We ran DFT (r2SCAN) on the fcc Ir(111) / Si-terminated fluorite NiSi2(111) junction (listed from the bottom up, matched at 13:7 surface cells, strained by up to 1.4%, each crystal's close-packed rows turned from the last one's by 5°) (remark: an idealized interface) and found that its interlayer spacing (between the lower Ir and the upper NiSi2) is 1.93 Å, its shortest Ir-Si distance (between the lower Ir and the upper NiSi2) is 2.25 Å and its shortest Ir-Ni distance (between the lower Ir and the upper NiSi2) is 2.73 Å. When dissociative ionization of gas-phase GaHFCl by electron impact to give GaHCl⁺ + F + 2e⁻ is calculated with PBE0-D3(BJ)//ωB97X-D3(BJ) (remark: not checked against measurements), the thermochemical threshold energy at 0 K is 12.84 eV.